First-principles data

1. Zn3Hg3S4Se2 in P3m1, #156, uniaxial strain ε = +0.75% along [11-20]: DFT-PBEsol energy relative to the unstrained cell 0.152 meV/atom, uniaxial stress, positive in tension 0.390 GPa
2. TiAl7 in Fm-3m, +2% biaxial strain in the (001) plane, other dimensions held: EAM (force field) energy relative to the unstrained cell 8.579 meV/atom, mean in-plane stress, positive in tension 3.904 GPa
3. Zn3SSeTe in Imm2, +3% uniaxial strain along [010]: Stillinger-Weber (force field) energy relative to the unstrained cell 6.692 meV/atom, uniaxial stress, positive in tension 2.909 GPa
4. Pb3Al2La2Ge in P3m1, #156, uniaxial strain ε = -1.6% along [11-20]: PET-OMAD-S (machine-learned potential) energy relative to the unstrained cell 0.559 meV/atom, uniaxial stress, positive in tension -0.320 GPa
5. In6P4AsSb in P3m1, #156, (0001)-plane biaxial strain: -3%, cell clamped out of plane: DFT-r2SCAN energy relative to the unstrained cell 24.58 meV/atom, mean in-plane stress, positive in tension -5.012 GPa
6. α-PbO2-type germania, -2% equibiaxial strain in (010): SevenNet-0 (machine-learned potential) energy relative to the unstrained cell 9.635 meV/atom, mean in-plane stress, positive in tension -8.255 GPa
7. CoErC in P42/mmc, #131, uniaxial strain ε = +1.6% along [100]: MACE-MPA-0 (machine-learned potential) energy relative to the unstrained cell 3.675 meV/atom, uniaxial stress, positive in tension 4.926 GPa
8. BaSr3Zr4O12 in P-42m, -0.5% biaxial strain in the (001) plane: DFT-r2SCAN energy relative to the unstrained cell 0.768 meV/atom, mean in-plane stress, positive in tension -1.485 GPa
9. erbium dialuminide in Fd-3m, #227, +2.4% equibiaxial strain in (001): SevenNet-0 (machine-learned potential) energy relative to the unstrained cell 8.276 meV/atom, mean in-plane stress, positive in tension 2.738 GPa
10. Sn2GeSi in R-3m, +1.2% biaxial strain in the (11-20) plane: PET-OMat-S (machine-learned potential) energy relative to the unstrained cell 2.413 meV/atom, mean in-plane stress, positive in tension 1.118 GPa
11. hcp ruthenium metal, -1.6% equibiaxial strain in (0001): SCAN (remark: doubtful) energy relative to the unstrained cell 16.30 meV/atom
12. AlInAuCuTe4 in I-4, #82, +0.8% equibiaxial strain in (110): optPBE-vdW energy relative to the unstrained cell 0.868 meV/atom, mean in-plane stress, positive in tension 0.589 GPa
13. PdSrBr6 in R-3, #148, uniaxial strain ε = +2% along [1-100]: DFT (LDA) energy relative to the unstrained cell 0.706 meV/atom, uniaxial stress, positive in tension 0.382 GPa
14. lutetium trifluoride in Pm-3m, #221, uniaxial strain ε = +2.4% along [001]: r2SCAN+D4 energy relative to the unstrained cell 6.560 meV/atom, uniaxial stress, positive in tension 5.588 GPa
15. hafnium orthosilicate in I41/amd, #141, +1% equibiaxial strain in (001): DFT-PBEsol energy relative to the unstrained cell 2.482 meV/atom, mean in-plane stress, positive in tension 3.889 GPa
16. Al2MoTi3 in P-3m1, #164, uniaxial strain ε = +1.5% along [0001]: PET-OMAD-S (machine-learned potential) energy relative to the unstrained cell 2.163 meV/atom, uniaxial stress, positive in tension 2.972 GPa